First-principles data

According to DFT-HSE06, Mg incorporated on the Hf sublattice adjacent to Ti incorporated on the Hf sublattice in ferroelectric orthorhombic hafnium oxide (remark: the host may rearrange around Mg_Hf–Ti_Hf(0)) has a metastable (−1/0) thermodynamic transition level above the valence band edge of 1.91 eV and a metastable (−1/0) thermodynamic transition level below the conduction band edge of 4.17 eV.
According to DFT-r2SCAN, C incorporated on the O sublattice in monoclinic zirconia has a metastable (+2/+3) thermodynamic transition level above the valence band edge of 2.27 eV, a metastable (+1/+2) thermodynamic transition level above the valence band edge of 2.08 eV, a metastable (0/+1) thermodynamic transition level above the valence band edge of 2.45 eV, a metastable (−1/0) thermodynamic transition level above the valence band edge of 2.12 eV and a metastable (−2/−1) thermodynamic transition level above the valence band edge of 2.10 eV.